First-principles data

compound & system & functional & remark & result \\
\hline
amorphous SiO2 surface with OH at an areal density of 4.1 nm⁻² & Si atom (in H2ISi; bonded to 2 H and I, and to O of the surface) of the adsorbed product of the step O-H* + SiH2I2 → O-SiH2I* + HI, coverage 0.69 per nm² & HSE06 ΔSCF on r²SCAN+rVV10 geometries & its lab check passed, but had no case like this; one small patch, and a learned potential made the glass; the surface is metastable, as it has a lower form; the product may have lower forms & Si 2p3/2 core-electron binding energy (CEBE) from the adsorbate-free substrate's vacuum level on a scale anchored to one measured line 108.02 eV; ΔBE(Si 2p3/2) vs. the substrate peak -0.89 eV \\
Cl–Si(100)(2×1) with one Si–Cl bond per dimer atom & surface Si atom (bonded to Cl and 2 Si, and to O of the adsorbate; 1.9 Å below the adsorbate-free surface's top heavy atom) beside reacted acetone (inserted into a surface Si-Si bond), coverage 0.85 per nm² & PBEsol ΔSCF on r²SCAN+rVV10 geometries & other products may be lower & Si 2p3/2 core-electron binding energy (CEBE) from the adsorbate-free substrate's vacuum level on a scale anchored to one measured line 106.35 eV; ΔBE(Si 2p3/2) vs. the substrate peak 1.34 eV \\
clean NiSi(010) (Pnma setting, b the shortest axis) & surface Si atom (bonded to 4 Ni and Si, and to Al of the adsorbate; 0.1 Å above the adsorbate-free surface's top heavy atom; one of 2 alike) beside reacted AlMeCl2 (split into AlCl2 (on Ni and Si) and CH3 (on Si)), coverage 0.89 per nm² & RPBE ΔSCF on r²SCAN+rVV10 geometries & its lab check passed, but had no case like this; the thin slab distorts; the surface is metastable, as it has a lower form; other products may be lower & BE(Si 2p3/2) relative to the Fermi edge with single-line experimental calibration 98.82 eV; ΔBE(Si 2p3/2) vs. the substrate peak -0.86 eV \\